Computed values

LAK on r²SCAN geometries run on low-density amorphous structure of InGaZnO4 at 4.75 grams per cubic centimetre, O atom (bonded to 2 Ga and 1 Zn; 2.83 Å from the defect) at interstitial H (charge -1; as H on metal; nearest metals In at 1.8 Å, Ga at 2.8 Å, In at 3.1 Å, In at 3.1 Å and Zn at 3.2 Å) (remark: such values missed their lab check; a learned potential made the glass; usually not the lowest form at this charge) finished: C_Q(¹⁷O) = 5.08 MHz